First-principles data

formula, symmetry, case, theory, remark, result, experiment
CsCl-type NiAl(110) surface, -, 8.2 Å film, r²SCAN, -, density of states within about 0.2 eV of the Fermi level 0.522 states/eV per atom, -
monoclinic Li3GaAl2O6(100) surface, "C2/m, #12", 4.3 Å film, LDA, -, ionization potential 4.88 eV, -
AuGaAl, R-3m, "(11-20) surface, 6.4 Å film", GGA-PBE, doubtful, density of states within about 0.2 eV of the Fermi level 0.411 states/eV per atom, -
antifluorite Mg2Si(110) surface, -, 4.5 Å film, HSE, -, ionization potential 4.06 eV, -
monoclinic CoGe(100) surface, -, 17.1 Å film, GGA-PBEsol, -, mean distance to the nearest neighbour 2.349 Å; distance between the film's outermost nuclei 15.73 Å; shortest distance between two atoms 2.275 Å, -
monoclinic RuNiGe2(100) surface, "P21, #4", 4.8 Å film, PBE+rVV10L, -, work function 4.53 eV, -
wurtzite GaAs(11-20) surface, -, 6.0 Å film, HSE, -, ionization potential 5.73 eV, GaAs (F-43m): ionisation energy 5.5 eV (sum of gap and electron affinity)
monoclinic In2Al2N3As(010) surface, "Cm, #8", 8.8 Å film, PET-MAD-S 1.6+D3(BJ) (machine-learned potential), -, surface energy 1.07 J/m², -